Simulation summary

CuPd<sub>2</sub>V (P4/mmm, tetragonal); r2SCAN; formation energy from the elements -0.19 eV/atom
IrRu<sub>2</sub>W (P4/mmm, tetragonal); MS2; formation energy from the elements -0.19 eV/atom
silver dicyanamide (Cmcm, orthorhombic); MS1 (remark: doubtful: it includes the strain energy of another functional's geometry); formation energy from the elements 0.48 eV/atom
Al<sub>3</sub>Ga<sub>2</sub>InP<sub>6</sub> (P-4m2, tetragonal); PBEsol+D3; formation energy from the elements -0.45 eV/atom
Zn<sub>5</sub>MgS<sub>4</sub>Se<sub>2</sub> (P3m1, trigonal); PBEsol+D3(BJ); formation energy from the elements -0.88 eV/atom
RhNiBaP<sub>2</sub> (I-4m2, tetragonal); PBEsol; formation energy from the elements -0.90 eV/atom
Al<sub>2</sub>HfSc<sub>3</sub>C<sub>2</sub> (P3m1, trigonal); LDA; formation energy from the elements -0.55 eV/atom
Hf2SnGeO8 (C222); vdW-DF; formation energy from the elements -2.57 eV/atom
Al<sub>4</sub>NiLaGe<sub>2</sub> (R-3m, rhombohedral); PBEsol; formation energy from the elements -0.52 eV/atom
WNbAsP (Imm2, orthorhombic); PET-OMat-S (machine-learned potential); formation energy from the elements -0.47 eV/atom
SnTiS<sub>2</sub>Se<sub>2</sub> (P-3m1, trigonal); rev-vdW-DF2; formation energy from the elements -0.83 eV/atom
AlGaInAs<sub>3</sub> (Cc, monoclinic); MACE-MPA-0 (machine-learned potential); formation energy from the elements -0.35 eV/atom
Ti<sub>2</sub>ZrSSe<sub>5</sub> (P3m1, trigonal); r²SCAN+rVV10 (remark: doubtful: it includes the strain energy of another functional's geometry); formation energy from the elements -1.42 eV/atom
Pb<sub>3</sub>SeTe<sub>2</sub> (Immm, orthorhombic); r²SCAN+rVV10+SOC; formation energy from the elements -0.45 eV/atom
ReMo<sub>2</sub>S<sub>4</sub>SeTe (Cm, #8); HSE06+D3(BJ) (remark: doubtful: it includes the strain energy of another functional's geometry); formation energy from the elements -0.66 eV/atom
SnAg<sub>2</sub>BeTe<sub>4</sub> (I-42m, tetragonal); r2SCAN; formation energy from the elements -0.21 eV/atom